DFT results

Mo2MnB4 [Immm] was studied in r²SCAN, where its theoretical energy gap equals 0.00 eV. tetragonal AcGaO [I4₁/amd] was studied in r²SCAN+rVV10, where its net magnetization equals 0.00 μ_B/atom.